DFT results

Compound, Space group, Case, Functional, Cell volume per atom [Å³ per atom]
NiRu3Co2, "Amm2, no. 38", -, GGA-PBEsol, 11.9
In3GaAl2Sb6, "Cm, no. 8", "ordered, space group Cm, 50% unlike pairs", HSE, 32.0
Cs2LiAlH6, "Fm-3m, no. 225", -, HSE, 15.0
InGaAl2N3P, "Imm2, no. 44", -, GGA-PBEsol, 13.9